Formula	Symmetry	System	expt.	Theory	Remark	Surface energy per unit area [J/m2]
CrB-type CaSi (0 0 1) surface	Cmcm, #63	7.7 Å film	-	PBEsol	-	0.9
monoclinic Fe$_{2}$CoNi intermetallic	Cm, #8	(0 1 0) surface plane, 5.0 Å film	-	LDA	doubtful: it includes the strain energy of another functional's geometry	3.2
orthorhombic PtPdSi$_{2}$ (platinum palladium silicide)	Pmn2$_{1}$, #31	(1 0 0) surface plane, 7.1 Å film	-	AM05	doubtful: it includes the strain energy of another functional's geometry	1.6
bcc Nb (0 0 1) surface	-	11.4 Å film	Nb (Im-3m): mean surface energy 2.1 J/m² (high temperature, printed temperature unit doubtful)	PBEsol	-	2.7
orthorhombic BCr (0 0 1) surface	-	5.8 Å film	-	WC	doubtful: it includes the strain energy of another functional's geometry	4.3
SrPbF4	R-3m	(11-20) surface, 8.4 Å film	-	LDA	doubtful: it includes the strain energy of another functional's geometry	0.5
L10 GaTi (1 1 0) surface	-	21.6 Å film	-	PBE	doubtful: it includes the strain energy of another functional's geometry	1.4
orthorhombic Sr$_{2}$Pt$_{2}$Cd intermetallic	Immm, #71	(1 0 0) surface plane, 6.8 Å film	-	PBEsol	-	0.9
trigonal ordered Mg$_{0.5}$Zn$_{0.5}$O (11$\bar{2}$0) surface	P3m1, #156	8.2 Å film	-	rigid-ion Morse (force field)	-	1.3
fcc Cu (1 1 0) surface	-	5.0 Å film	Cu (Fm-3m): mean surface energy 1.6 J/m² (just below melting point, approximate)	LDA	doubtful: it includes the strain energy of another functional's geometry	2.4
rock-salt HfN (0 0 1) surface	-	9.0 Å film	-	PBE	doubtful: it includes the strain energy of another functional's geometry	1.4
rhombohedral AsBiGa$_{2}$ (11$\bar{2}$0) surface	R3m, #160	10.5 Å film	-	MACE-MPA-0 (machine-learned potential)	-	0.3
rutile O$_{2}$Ti (0 0 1) surface	P4$_{2}$/mnm, #136	5.9 Å film	O2Ti (rutile, P42/mnm): mean surface energy 2.2 J/m² (anhydrous surface)	PBE	doubtful: it includes the strain energy of another functional's geometry	0.9
trigonal CHfNZr (11$\bar{2}$0) surface	P3m1, #156	6.4 Å film	-	PET-MAD-S 1.6 (machine-learned potential)	-	2.9
tetragonal YIrCoSi$_{2}$ (yttrium iridium cobalt silicide)	I$\bar{4}$m2, #119	(1 0 0) surface plane, 7.9 Å film	-	PET-OMat-S (machine-learned potential)	-	2.0
rutile GeO$_{2}$ (1 0 0) surface	P4$_{2}$/mnm, #136	6.6 Å film	-	SevenNet-0+D3(BJ) (machine-learned potential)	-	1.2
rhombohedral CGeSiSn (11$\bar{2}$0) surface	R3m, #160	7.4 Å film	-	PBEsol	-	1.2
tetragonal Co$_{2}$Pd intermetallic	I4/mmm, #139	(1 1 0) surface plane, 3.7 Å film	-	MACE-MPA-0 (machine-learned potential)	-	1.8
orthorhombic TiTa$_{3}$NbC$_{5}$ (titanium tantalum niobium carbide)	Imm2, #44	(0 1 0) surface plane, 4.4 Å film	-	PET-OMat-S (machine-learned potential)	-	1.5
monoclinic ordered Zr$_{0.8}$Ti$_{0.2}$C (1 0 0) surface	C2/m, #12	4.7 Å film	-	r2SCAN	doubtful: it includes the strain energy of another functional's geometry	4.0
rhombohedral ordered Zr$_{0.5}$Ti$_{0.5}$N (11$\bar{2}$0) surface	R$\bar{3}$m, #166	6.2 Å film	-	PBEsol	-	2.9
rhombohedral ordered GaTe$_{0.5}$Se$_{0.5}$ (11$\bar{2}$0) surface	R$\bar{3}$m, #166	5.9 Å film	-	PET-OMat-S (machine-learned potential)	-	0.3
orthorhombic KNa$_{2}$Cl$_{3}$ (potassium sodium chloride)	Immm, #71	(0 1 0) surface plane, 11.8 Å film	-	r²SCAN+D3(BJ)	-	0.2
orthorhombic CoCuSi$_{2}$ (cobalt copper silicide)	Pmc2$_{1}$, #26	(0 1 0) surface plane, 16.9 Å film	-	r2SCAN	doubtful: it includes the strain energy of another functional's geometry	1.8
monoclinic LuZrAu$_{4}$ intermetallic	C2/m, #12	(1 0 0) surface plane, 4.4 Å film	-	r2SCAN	doubtful: it includes the strain energy of another functional's geometry	1.4
tetragonal Sc$_{2}$Ni$_{2}$Sn intermetallic	P4/mbm, #127	(1 0 0) surface plane, 7.0 Å film	-	PET-OMat-S (machine-learned potential)	-	1.3
VWGe2Si2	Cmmm	(010) surface, 12.0 Å film	-	PET-OMat-S (machine-learned potential)	-	1.6
rock-salt ClCs (1 1 0) surface	-	14.6 Å film	-	PET-MAD-S 1.6 (machine-learned potential)	-	0.2
monoclinic GaPb$_{2}$Sn$_{2}$ intermetallic	P2/c, #13	(1 0 0) surface plane, 6.1 Å film	-	PET-OMat-S (machine-learned potential)	-	0.3
β-Si3N4	P63/m	(0001) surface, 4.4 Å film	Si3N4 (phase not stated): mean surface energy 1.8 J/m² (powder, clean, not oxidised)	PBE	doubtful: it includes the strain energy of another functional's geometry	2.9
rhombohedral C$_{2}$SiTa (11$\bar{2}$0) surface	R3m, #160	4.8 Å film	-	r2SCAN	-	2.0
trigonal SnP (tin phosphide)	P$\bar{3}$m1, #164	(11$\bar{2}$0) surface plane, 6.2 Å film	-	MACE-MPA-0 (machine-learned potential)	-	0.4